Computed values

When Ba₂RuSnO₆ in P4/mmm, #123 is calculated with DFT (PBEsol), the V/N is 13.4 Å^3/atom.
When AlB2-type VB2 in P6/mmm (-1% biaxial strain in the (0001) plane) is calculated with DFT (r2SCAN), the near-Fermi-level density of states (DOS, window half-width ≈ 0.2 eV) is 0.380 states/eV per atom, the average vF is 5.146 10⁵ m/s, the elastic strain energy is 3.943 meV/atom and the average in-plane normal stress (+ tensile, − compressive) is -8.139 GPa.
When TiCoPtAl in Pmmm is calculated with DFT (PBE), the V/N is 14.1 Å^3/atom.
When Mg2SnGeO4 in Cm (-2% uniaxial strain along [100]) is calculated with rev-vdW-DF2, the longest Ge–X distance (X = first-shell neighbor) is 2.273 Å and the mean strain normal to the load axis is 0.605 %.
When Zn2SnGeO6 in R3 is calculated with DFT (PBE), the formation energy is -1.48 eV atom⁻¹.
When MoFeGe in P6̄2m, #189 is calculated with DFT (PBEsol) (remark: not the ground state), the magnetization M is 0.63 μB per atom.
When In₂CS in P3m1, #156 (biaxial ε∥ = +1%, (0001) plane) is calculated with MACE-MPA-0 (machine-learned potential) (remark: without LO-TO splitting), the ω_max(Γ) is 440 1/cm.
When In₂SeS in R3m, #160 (+0.75% strain applied along the [0001] axis) is calculated with DFT (LDA), the elastic strain energy is 0.003 meV/atom and the uniaxial stress (tension positive) is 0.238 GPa.